DFT results

| crystal | space group | theory | result |
|---|---|---|---|
| Pd2AgAu9 | P4/mmm | r2SCAN | imaginary dielectric function ε_2 (interband only) at 0.5 eV 34; imaginary dielectric function ε_2 (interband only) at 0.75 eV 16; imaginary dielectric function ε_2 (interband only) at 1 eV 12; imaginary dielectric function ε_2 (interband only) at 1.25 eV 13; imaginary dielectric function ε_2 (interband only) at 1.5 eV 12; imaginary dielectric function ε_2 (interband only) at 2 eV 11 |
| Sr2Au2Al | C2/c | r2SCAN | imaginary dielectric function ε_2 (interband only) at 0.5 eV 93; imaginary dielectric function ε_2 (interband only) at 0.75 eV 49; imaginary dielectric function ε_2 (interband only) at 1 eV 34; imaginary dielectric function ε_2 (interband only) at 1.25 eV 24; imaginary dielectric function ε_2 (interband only) at 1.5 eV 19; imaginary dielectric function ε_2 (interband only) at 2 eV 11 |
| Ho3Ag4Sn4 | Immm | r2SCAN | imaginary dielectric function ε_2 (interband only) at 0.5 eV 36; imaginary dielectric function ε_2 (interband only) at 0.75 eV 21; imaginary dielectric function ε_2 (interband only) at 1 eV 16; imaginary dielectric function ε_2 (interband only) at 1.25 eV 16; imaginary dielectric function ε_2 (interband only) at 1.5 eV 21; imaginary dielectric function ε_2 (interband only) at 2 eV 19 |
| NdNiAl4 | Cmcm | r2SCAN | imaginary dielectric function ε_2 (interband only) at 3 eV 18; imaginary dielectric function ε_2 (interband only) at 5 eV 9.1 |
| ZrNiZn2 | Cmcm | r2SCAN | imaginary dielectric function ε_2 (interband only) at 0.5 eV 69; imaginary dielectric function ε_2 (interband only) at 0.75 eV 46; imaginary dielectric function ε_2 (interband only) at 1 eV 31; imaginary dielectric function ε_2 (interband only) at 1.25 eV 24; imaginary dielectric function ε_2 (interband only) at 1.5 eV 26; imaginary dielectric function ε_2 (interband only) at 2 eV 23 |
| Ca2LaNi4Ga2 | C2/m | r2SCAN | imaginary dielectric function ε_2 (interband only) at 3 eV 9.1; imaginary dielectric function ε_2 (interband only) at 5 eV 4.8 |
| Co4Rh | I4/m | r2SCAN | imaginary dielectric function ε_2 (interband only) at 0.5 eV 67; imaginary dielectric function ε_2 (interband only) at 0.75 eV 38; imaginary dielectric function ε_2 (interband only) at 1 eV 29; imaginary dielectric function ε_2 (interband only) at 1.25 eV 29; imaginary dielectric function ε_2 (interband only) at 1.5 eV 27; imaginary dielectric function ε_2 (interband only) at 2 eV 24 |
| Pd4AuSb | C2/m | r2SCAN | imaginary dielectric function ε_2 (interband only) at 0.5 eV 72; imaginary dielectric function ε_2 (interband only) at 0.75 eV 60; imaginary dielectric function ε_2 (interband only) at 1 eV 41; imaginary dielectric function ε_2 (interband only) at 1.25 eV 33; imaginary dielectric function ε_2 (interband only) at 1.5 eV 24; imaginary dielectric function ε_2 (interband only) at 2 eV 16 |
| PdPt3Ge2 | Pmc21 | r2SCAN | imaginary dielectric function ε_2 (interband only) at 3 eV 14; imaginary dielectric function ε_2 (interband only) at 5 eV 9.0 |
| MgPt2Al2 | Pmmn | r2SCAN | imaginary dielectric function ε_2 (interband only) at 0.5 eV 98; imaginary dielectric function ε_2 (interband only) at 0.75 eV 57; imaginary dielectric function ε_2 (interband only) at 1 eV 33; imaginary dielectric function ε_2 (interband only) at 1.25 eV 21; imaginary dielectric function ε_2 (interband only) at 1.5 eV 14; imaginary dielectric function ε_2 (interband only) at 2 eV 9.4 |
| Ni3P2 | C2/m | r2SCAN | imaginary dielectric function ε_2 (interband only) at 3 eV 9.5; imaginary dielectric function ε_2 (interband only) at 5 eV 10 |
| LaMgPd5P2 | P4/mmm | r2SCAN | imaginary dielectric function ε_2 (interband only) at 3 eV 10; imaginary dielectric function ε_2 (interband only) at 5 eV 6.2 |
| Y3Se2S | P-3m1 | r2SCAN | imaginary dielectric function ε_2 (interband only) at 3 eV 1.5; imaginary dielectric function ε_2 (interband only) at 5 eV 4.9 |
| La2Rh4In3 | Cmce | r2SCAN | imaginary dielectric function ε_2 (interband only) at 0.5 eV 66; imaginary dielectric function ε_2 (interband only) at 0.75 eV 54; imaginary dielectric function ε_2 (interband only) at 1 eV 48; imaginary dielectric function ε_2 (interband only) at 1.25 eV 31; imaginary dielectric function ε_2 (interband only) at 1.5 eV 23; imaginary dielectric function ε_2 (interband only) at 2 eV 20 |
| CaIr2Ge2 | I4/mmm | r2SCAN | imaginary dielectric function ε_2 (interband only) at 0.5 eV 10; imaginary dielectric function ε_2 (interband only) at 0.75 eV 13; imaginary dielectric function ε_2 (interband only) at 1 eV 18; imaginary dielectric function ε_2 (interband only) at 1.25 eV 15; imaginary dielectric function ε_2 (interband only) at 1.5 eV 15; imaginary dielectric function ε_2 (interband only) at 2 eV 14 |
| Y2RhAl | P21/m | r2SCAN | imaginary dielectric function ε_2 (interband only) at 3 eV 9.7; imaginary dielectric function ε_2 (interband only) at 5 eV 5.6 |
| Pd2AgBi2 | Immm | r2SCAN | imaginary dielectric function ε_2 (interband only) at 0.5 eV 62; imaginary dielectric function ε_2 (interband only) at 0.75 eV 39; imaginary dielectric function ε_2 (interband only) at 1 eV 35; imaginary dielectric function ε_2 (interband only) at 1.25 eV 34; imaginary dielectric function ε_2 (interband only) at 1.5 eV 31; imaginary dielectric function ε_2 (interband only) at 2 eV 19 |
| Mg8CuIn2 | Immm | r2SCAN | imaginary dielectric function ε_2 (interband only) at 0.5 eV 64; imaginary dielectric function ε_2 (interband only) at 0.75 eV 39; imaginary dielectric function ε_2 (interband only) at 1 eV 32; imaginary dielectric function ε_2 (interband only) at 1.25 eV 56; imaginary dielectric function ε_2 (interband only) at 1.5 eV 50; imaginary dielectric function ε_2 (interband only) at 2 eV 30 |
| Cu2BS3 | Cmc21 | r2SCAN | imaginary dielectric function ε_2 (interband only) at 3 eV 0.06; imaginary dielectric function ε_2 (interband only) at 5 eV 7.1 |
| CoIr | C2/m | r2SCAN | imaginary dielectric function ε_2 (interband only) at 3 eV 24; imaginary dielectric function ε_2 (interband only) at 5 eV 8.2 |
| Ti2ZnN | R-3m | r2SCAN | imaginary dielectric function ε_2 (interband only) at 0.5 eV 12; imaginary dielectric function ε_2 (interband only) at 0.75 eV 27; imaginary dielectric function ε_2 (interband only) at 1 eV 31; imaginary dielectric function ε_2 (interband only) at 1.25 eV 32; imaginary dielectric function ε_2 (interband only) at 1.5 eV 27; imaginary dielectric function ε_2 (interband only) at 2 eV 22 |
| Ag2Au3Zn3 | Immm | r2SCAN | imaginary dielectric function ε_2 (interband only) at 3 eV 5.5; imaginary dielectric function ε_2 (interband only) at 5 eV 4.1 |
| ZrCuAuAl | P-6m2 | r2SCAN | imaginary dielectric function ε_2 (interband only) at 0.5 eV 27; imaginary dielectric function ε_2 (interband only) at 0.75 eV 34; imaginary dielectric function ε_2 (interband only) at 1 eV 21; imaginary dielectric function ε_2 (interband only) at 1.25 eV 21; imaginary dielectric function ε_2 (interband only) at 1.5 eV 23; imaginary dielectric function ε_2 (interband only) at 2 eV 20 |
| IrCuGe4 | I4/mcm | r2SCAN | imaginary dielectric function ε_2 (interband only) at 3 eV 22; imaginary dielectric function ε_2 (interband only) at 5 eV 14 |